Simulation summary

Formula; Space group; Case; Method; Remark; Result
intermediate in the gas-phase formation of ReHCl4 and BH2Cl from ReCl5 and BH3 via ligand exchange; -; spin multiplicity 3, containing both old and new bonds; ωB97X-D3(BJ); -; "length of the Re–Cl bond that is cleaved in the reaction 2.42 Å; Mayer bond order (MBO) of the Re–Cl bond cleaved during the reaction 0.56; length of the B–H bond that is cleaved in the reaction 1.35 Å; Mayer bond order (MBO) of the B–H bond cleaved during the reaction 0.47; d(Re–H) for the bond formed by the reaction 1.83 Å; Re-H MBO (bond formed on reaction) 0.44"
In4AsP3; P-43m; interstitial Ag, an ordered alloy; HSE06; "a lower state may be missing; this method missed its lab check"; "most positive stable charge 1 e; minimum stable charge q_min 0.00 e"
cubic Y2O3; Ia-3, No. 206; O interstitial, total magnetic moment 0 μB for q = +2 and 1 μB for q = +1; DD-r2SCAN; "from an extrapolated curve; such values missed their lab check"; reorganisation energy λ for q = +2, starting at the q = +1 equilibrium geometry 2.29 eV
wurtzite AlN; -; complex formed by a substitutional S impurity at the N site and a substitutional S impurity at the N site, charge -1, spin 1/2, about Cs symmetry, nucleus: N with 4 Al at 1.83 to 1.89 Å, 1.89 Å from the atom with the most spin, mean of 2 alike; PBEsol on HSE06 geometries; -; "a_iso(¹⁴N) 36.0 MHz; axial part b of the ¹⁴N hyperfine interaction (A∥ = a_iso + 2b) 1.62 MHz; ¹⁴N nuclear quadrupole coupling constant -0.57 MHz; Voronoi spin population of the atom 0.049 electrons"
alpha-quartz SiO2; P3221, No. 154; complex formed by a substitutional Hf impurity at the Si site and the F interstitial, most stable geometry for each charge state; r²SCAN; not checked against measurements; "relaxation volume (charge state -1, electron reservoir at the VBM) 43.3 Å³; relaxation volume for q = -1, EF at the CBM 28.4 Å³; ∂E^f/∂ε_biax, (001) plane, tensile ε > 0, q = -1, EF = VBM -236 meV/%; dE_f/dε for uniaxial stress ∥ [100] (ε > 0 in tension, q = -1, EF = E_VBM, min. over orientations) -139 meV/%; maximum strain derivative of the defect formation energy over orientations, uniaxial tension along [100], charge state -1, Fermi level at the VBM -60 meV/%"
electron attachment to an isolated GeCl3(NCO) molecule with dissociation into neutral GeCl3 and the NCO⁻ anion; -; -; CCSD(T)//ωB97X-D3(BJ); not checked against measurements; thermochemical threshold at 0 K 0.44 eV
Cu-for-Mo substitution at the commensurate tetragonal MoSi2(110)/β-Si3N4(0001) interface; -; Γ = 1/0.53 atoms/nm², 3:1 interface supercell, twisted by 29.9°, Si3N4 lattice strained 3.1% and 2.8%; PBEsol; "the same calculation in r2SCAN missed its lab check; an idealized interface, with no sites tried inside the Si3N4; the fracture surfaces are metastable"; Δ(2γ_int) per solute atom in the Rice-Wang model, solute on the MoSi2 fracture surface (negative = embrittling) 0.19 eV
monoclinic ZrO2; P21/c; Tc on Zr's site, charge +1, spin 1, about C1 symmetry, nucleus: O with 1 Tc at 2.13 Å, 3 Zr at 2.20 to 2.31 Å and 1 O at 2.42 Å, 2.13 Å from the atom with the most spin; r2SCAN on HSE06 geometries; in a test radical the isotropic part was over 25% off the all-electron value; "isotropic ¹⁷O hyperfine constant A_iso 0.17 MHz; ¹⁷O anisotropic HFCC A_aniso (A∥ = A_iso + 2A_aniso) 3.05 MHz"
IrAl; Pm-3m, No. 221; randomly distributed substitutional Mg on Al sites, concentration 50% on the aluminum sublattice, 25.0 per 100 sites overall; PBEsol; -; "rms displacement u_rms of atoms from their lattice sites 0.06 Å; maximum principal strain across cells, referenced to the volume-matched perfect crystal, with an uncertainty of up to 2 percentage points 0.2 %"
alpha-quartz GeO2; P3121, No. 152; Sb interstitial, lowest-energy state along the hop path; r²SCAN; "a rival form or path lies close; not checked against measurements"; "lowest principal value of the elastic dipole tensor for q = +3, EF = E_VBM (positive = expansive) -0.1 eV; intermediate principal value of the force dipole tensor (elastic dipole, positive for dilation of the crystal) in the +3 charge state, EF at the valence band top 4.3 eV; largest eigenvalue of the defect force-dipole tensor at charge +3, with the Fermi level at the valence band edge (positive when the defect expands the lattice) 12.5 eV"
wurtzite ZnO; -; substitutional Mo impurity at the Zn site, charge +3, spin 1/2, about Cs symmetry, nucleus: O with 3 Zn at 1.95 to 1.98 Å and 1 Mo at 2.16 Å, 2.16 Å from the atom with the most spin; HSE06; -; "isotropic ¹⁷O hyperfine constant A_iso 2.47 MHz; ¹⁷O anisotropic HFCC A_aniso (A∥ = A_iso + 2A_aniso) -1.89 MHz; Voronoi spin population of the atom 0.016 electrons"
aqueous-phase scission of the silicon–germanium bond in SiH2(GeH3)-GeH3 (a molecular model for SiGe) by the F⁻ ion; -; etchant at 1 mol/L, no additional explicit waters, associative path; ωB97M-V/SMD//B3LYP-D4; "this method missed its lab check; rough, as its top isn't a saddle; with so few waters the barrier may be far off; ωB97M-V's barriers for Ge and SiGe are far above those from measured etch rates"; "gas-phase electronic energy component of the Gibbs free energy of activation at 25 °C 63.6 kJ/mol; ΔΔG‡_solv (continuum model, 25 °C) -32.7 kJ/mol; ZPE correction to the activation free energy at 25 °C -3.7 kJ/mol; ΔH‡_thermal (25 °C, excl. ZPE) 0.0 kJ/mol; entropic component of the activation free energy (−TΔS, 25 °C) -2.7 kJ/mol"
non-crystalline In–Ga–Zn oxide with [In]:[Ga]:[Zn] = 1:1:2; -; "O atom (neighbours Zn at 1.90 Å (which has 2 O), Ga at 1.97 Å (5 O), Zn at 2.07 Å (3 O), Zn at 2.16 Å (5 O); 2.45 Å from the defect) at an O vacancy with one H 3.4 Å away (charge 0; as H on metal; the missing O was bonded to 1 Ga and 3 Zn; the metals nearest to the vacant site are Zn at 1.8 Å, Ga at 1.8 Å, Zn at 2.9 Å, Zn at 3.4 Å and Zn at 3.4 Å)"; LAK on r2SCAN geometries; "a learned potential made the glass; this form is never the stable one in HSE06"; "s-projected atomic spin population (PAW sphere) 0.004 electrons; on-site p spin magnetisation within the PAW radius 0.052 electrons"
an O vacancy with added N near the interface of amorphous HfO2 on amorphous In3GaZn2O8; -; 2.9 Å into the amorphous In3GaZn2O8 from interface 1; HSE06; "one site in one model; includes a wider rearrangement of the stack; its depth differs with its charge; this method missed its lab check"; (+4/+3) charge transition level above the a-In3GaZn2O8 VBM 1.25 eV
In-Ga-O in the amorphous phase (In:Ga at. ratio 1:5); -; "In atom (bonded to 5 O; 3.88 Å from the defect) at an O vacancy holding two H (charge 0; as two H on metals; the missing O was bonded to 3 Ga; nearest metals Ga at 2.0 Å, Ga at 2.1 Å, Ga at 2.5 Å, Ga at 3.4 Å and In at 3.5 Å)"; HSE06 on r2SCAN geometries; "such values missed their lab check, which had only other elements; a learned potential made the glass"; ¹¹⁵In nuclear quadrupole coupling constant (C_Q) -314 MHz
a Si vacancy with added 3 H near the interface of pseudomorphic Si0.5Ge0.5 on Si(001); -; 3.4 Å into the Si from interface 1; HISS; "one site in one model; the same calculation in HSE06 missed its lab check"; E(0/-1) − EV, with EV of Si0.5Ge0.5 0.70 eV